Within Boltzmann equation in r²SCAN, AlInO4Zn [#63] is found to have an off-diagonal share of the lattice thermal conductivity at 300 K from r2SCAN Boltzmann transport of 1.93 %, a lattice thermal conductivity anisotropy ratio κ_max/κ_min at 300 K (BTE, r2SCAN) of 1.46, a lattice contribution to the thermal conductivity along the least conducting axis at 300 K, calculated by solving the BTE with the r²SCAN functional of 14.31 W/m·K, a mean phonon Γ/ω at 300 K (r2SCAN BTE) of 1.51 % and a mean phonon thermal conductivity at 300 K calculated with the r2SCAN functional of 17.07 W/m·K.